Simulation summary

Calculations on AB-type thermal ALD of Rh on Rh(111) (A = Rh(CO)2(EtCp), B = O₃) (doses: 10 Pa for 2 s then 100 Pa for 10 s, with 5 s purges) with a mean-field microkinetic model on RPBE//rev-vdW-DF2 (worse than guessing on published processes) (remark: this model missed its lab check; the model has no sink for the precursor's carbon, so any that stays limits growth; no growth of Rh, with solid RhO2 favoured; that may be false, as this functional puts deposition too far uphill; may be a numerical spike) yield a net Rh growth per cycle (100 °C) of 0.00 atoms/nm².